With GFN1-xTB (tight binding), we obtain for NbMoSe<sub>4</sub> (No. 187) (+1.5% biaxial strain in the (0001) plane, other dimensions held) (remark: doubtful: it relaxed to a cell whose proportions differ from the given one's by over 8%) a DOS near E<sub>F</sub> (about ±0.2 eV) of 0.829 states/eV per atom, a strain-induced change in total energy of 3.909 meV per atom and an average in-plane stress (tensile positive) of 2.085 GPa. Calculations on CoNiB2 (Amm2) (+3% biaxial strain in the (001) plane) with DFT (LDA) yield a DOS near E<sub>F</sub> (about ±0.2 eV) of 0.540 states/eV per atom and an average Fermi velocity of 3.132 10⁵ m/s. Calculations on In4PAs3 (P-43m) (+1.6% uniaxial strain along [111]) with DFT (LDA) yield a strain-induced change in total energy of 1.944 meV per atom and a uniaxial stress (+ tensile, − compressive) of 1.489 GPa. With DFT (LDA), we obtain for In<sub>3</sub>Ga<sub>2</sub>P<sub>3</sub>As<sub>2</sub> (No. 44) (-1.5% biaxial strain in the (010) plane) a first-shell As bond distance (max.) of 2.566 Å and a strain perpendicular to the (010) plane of 1.069 %. With DFT (PBE), we obtain for ZnGa<sub>4</sub> (No. 68) an atomic volume of 19 Å^3/atom. Calculations on Ta<sub>2</sub>Sn (No. 194) with DFT (PBEsol) yield a calculated bandgap of 0.0 eV. With PET-OMAD-S (machine-learned potential), we obtain for In3GaAs2Sb2 (P-4m2) (+1.5% biaxial strain in the (001) plane) a strain-induced change in total energy of 2.662 meV per atom and an average in-plane stress (tensile positive) of 0.935 GPa. Calculations on NiAs-type NbS (P63/mmc) with DFT (LDA) yield a lowest optical phonon frequency at Γ (imaginary shown as negative) of 158.9 cm^-1.